the gas-phase reaction Mn(SiH3)(CO)5 → Mn(CO)5 + SiH3 by a collision-limit estimate on ωB97M(2)//PBE0-D3(BJ) (remark: not checked against measurements) => log10(k∞,max/s⁻¹) at 200 °C -13.2, log10(k∞,max/s⁻¹) at 300 °C -7.7, log10(k∞,max/s⁻¹) at 400 °C -3.8
gas-phase reaction Sb(CF3)3 → Sb(CF3)2 + CF3 by a collision-limit estimate on ωB97M-V//PBE0-D3(BJ) (remark: not checked against measurements) => log10(k∞,max/s⁻¹) at 300 °C -0.9, log10(k∞,max/s⁻¹) at 400 °C 2.2
gas-phase reaction W(PF3)3 → W(PF3)2 + PF3 by a collision-limit estimate on PBE0-D3(BJ) (remark: not checked against measurements) => log10(k∞,max/s⁻¹) at 200 °C -10.8, log10(k∞,max/s⁻¹) at 300 °C -5.3, log10(k∞,max/s⁻¹) at 400 °C -1.4
gas-phase reaction Ti(tBu)(OMe)3 → Ti(OMe)3 + tBu by a collision-limit estimate on ωB97M-V//PBE0-D3(BJ) (remark: not checked against measurements; unsure, as CCSD(T) disagrees) => log10(k∞,max/s⁻¹) at 200 °C -0.5, log10(k∞,max/s⁻¹) at 300 °C 3.2, log10(k∞,max/s⁻¹) at 400 °C 5.8
gas-phase reaction Al(SiH3)3 → Al(SiH3)2 + SiH3 by a collision-limit estimate on PBE0-D3(BJ) (remark: not checked against measurements) => log10(k∞,max/s⁻¹) at 200 °C -11.7, log10(k∞,max/s⁻¹) at 300 °C -6.5, log10(k∞,max/s⁻¹) at 400 °C -2.8
the gas-phase reaction Cr(CO)5(PF3) → Cr(CO)5 + PF3 by a collision-limit estimate on r²SCAN-D4//PBE0-D3(BJ) (remark: not checked against measurements) => log10(k∞,max/s⁻¹) at 200 °C 0.0, log10(k∞,max/s⁻¹) at 300 °C 3.3, log10(k∞,max/s⁻¹) at 400 °C 5.7
the gas-phase reaction InMe2(SiCl3) → InMe2 + SiCl3 by a collision-limit estimate on ωB97M(2)//PBE0-D3(BJ) (remark: not checked against measurements) => log10(k∞,max/s⁻¹) at 200 °C -11.7, log10(k∞,max/s⁻¹) at 300 °C -6.3, log10(k∞,max/s⁻¹) at 400 °C -2.5
gas-phase reaction Hf(NiPr2)(OMe)3 → Hf(OMe)3 + NiPr2 by a collision-limit estimate on ωB97M-V//PBE0-D3(BJ) (remark: not checked against measurements) => log10(k∞,max/s⁻¹) at 200 °C -21.0, log10(k∞,max/s⁻¹) at 300 °C -13.7, log10(k∞,max/s⁻¹) at 400 °C -8.5
gas-phase reaction [InMe2(NEt2)]2 → 2 InMe2(NEt2) by a collision-limit estimate on PBE0-D3(BJ) (remark: not checked against measurements) => log10(k∞,max/s⁻¹) at 200 °C -0.6
gas-phase reaction TaCl5(AsH3) → TaCl5 + AsH3 by a collision-limit estimate on ωB97M(2)//PBE0-D3(BJ) (remark: not checked against measurements) => log10(k∞,max/s⁻¹) at 200 °C 11.6, log10(k∞,max/s⁻¹) at 300 °C 12.6
gas-phase reaction Li(C5Me5) → Li + C5Me5 by a collision-limit estimate on CCSD(T)//PBE0-D3(BJ) (remark: not checked against measurements) => log10(k∞,max/s⁻¹) at 200 °C -17.1, log10(k∞,max/s⁻¹) at 300 °C -11.1, log10(k∞,max/s⁻¹) at 400 °C -7.0
gas-phase reaction WCl5(NMe2) → WCl5 + NMe2 by a collision-limit estimate on PBE0-D3(BJ) (remark: not checked against measurements; spin-orbit coupling is treated only roughly) => log10(k∞,max/s⁻¹) at 200 °C -2.1, log10(k∞,max/s⁻¹) at 300 °C 1.6